Within rev-vdW-DF2, COOH adsorbed on the Ir(211) surface with 1.6 preadsorbed acetylacetonate ligands per nm² (1.82 nm² cell, acac: acetylacetonate) (remark: the layer has a lower arrangement that the search missed; the search may have missed a lower arrangement of the layer) is found to have a smallest bond length between O of the adsorbate and Ir of the surface of 2.15 Å, a smallest bond length between C of the adsorbate and Ir of the surface of 1.98 Å, a largest O-C bond length inside the adsorbate of 1.34 Å and an intramolecular O–H bond length of the adsorbed species of 0.98 Å.